DFT results

When gaseous CoCl2(OH)⁺ (quartet, rearranged, cation of: dichloro(hydroxo)cobalt) is calculated with ωB97X-D3(BJ), the shortest Co-Cl distance is 2.054 Å and the Co-O distance is 1.962 Å.